Computed values

Task: estimate the hybrid DFT (HSE06) result for a Ge atom (bonded to 3 O at 1.76 Å and 1 Ge at 2.42 Å; 0.3 Å into the amorphous GeO2 from the interface) in a stack of GeO2 on Ge(001) (remark: one small model of the interface).
Answer: q_Ge (IAO, ground state) 1.30 e